First-principles data

Calculations on BiHfMg (P4/nmm, No. 129) with DFT (PBEsol) yield a lowest zone-centre optic mode frequency (negative when imaginary) of 65.54 cm⁻¹.
Calculations on BiSbTe2O7 (C2) with DD-r2SCANH yield a theoretical bandgap of 4.37 eV.
Calculations on the (010) surface of IrAsTe (P21/c) (12.3 Å film) with SCAN+rVV10 yield an ionisation energy of 4.93 eV.
With PET-OMat-S+D3(BJ) (machine-learned potential), we obtain for selenium substituting for copper in chalcopyrite copper gallium ditelluride (1 of 16 replaced) a substitution energy of 1.52 eV.
Calculations on an AuYO2(10-10) slab (P6_3/mmc, No. 194) (9.2 Å slab) with DFT-LDA yield an electron affinity of 2.90 eV.
With r2SCAN meta-GGA, we obtain for Rh substituting for Pt in CuPtF6 (R-3) (1 in 4) a unit-cell parameter a of 4.914 Å, a lattice parameter c of 13.64 Å, an average bond length at the dopant site (6 nearest neighbors) of 1.971 Å and a volumetric strain based on volume per atom of -1.972 %.
With DFT (PBEsol), we obtain for Y4LaSe5 (R-3m, No. 166) a DOS near EF (about ±0.2 eV) of 0.513 states/eV per atom, a GH of 35.64 GPa, a VRH-averaged elastic modulus E of 93.76 GPa, a single-crystal elastic constant C11 of 131.5 GPa, a single-crystal elastic constant C12 of 47.13 GPa and a single-crystal elastic constant C13 of 74.73 GPa.
With PBEsol+SOC, we obtain for a (100)-oriented surface of neptunium diarsenide (NpAs2) (P4/nmm, No. 129) (9.8 Å slab) a DOS near EF (about ±0.2 eV) of 1.678 states/eV per atom, a highest spin moment of any atom of 3.054 Bohr magnetons and a maximum absolute site-resolved orbital moment m_orb of 3.328 Bohr magnetons.
Calculations on ZnCd3S3Te (Pm, No. 6) with DFT-LDA yield a volume of 24.4 Å³/atom.
Calculations on antimony substituting for titanium in ramsdellite titanium(IV) oxide (Pnma, No. 62) (doped with 12.5% antimony) with r2SCAN meta-GGA yield a theoretical widest DOS gap near the Fermi level EF of 2.753 eV and a theoretical highest occupied to lowest unoccupied eigenvalue gap of 0.000 eV. Measurements on undoped TiO2 (phase not stated) find a band gap of 3.0 eV (298 K).
Calculations on a neutral In-on-Se antisite (site 4 of 4) in In3Se2S (P3m1) (48-atom cell, from the pure elements) with SevenNet-l3i5+D3(BJ) (machine-learned potential) yield a defect formation enthalpy ΔHf of 1.72 eV.
With DFT-LDA, we obtain for the (100) surface of ZrTa2C (Cmmm) (4.8 Å film) a work function of 4.09 eV.
With MS-PBEl, we obtain for the (11-20) surface of CdBiSb (P3m1) (12.8 Å film) a work function of 4.18 eV.
With PBEsol+DMFT, we obtain for an In3Rh2(0001) slab (P-3m1, No. 164) (5.5 Å slab) a maximum long-time d-shell magnetic moment in the paramagnetic phase of 0.029 Bohr magnetons, a largest instantaneous d-shell magnetic moment of 1.125 Bohr magnetons and an effective mass enhancement of 1.038.
Calculations on an InZrSeS(11-20) slab (R3m, No. 160) (7.2 Å slab) with SCAN+rVV10 yield a work function of 4.17 eV.
With r2SCAN+rVV10, we obtain for Au substituting for Pd in TaPd (P4/nmm) (1 in 16) a substitution energy of 0.53 eV.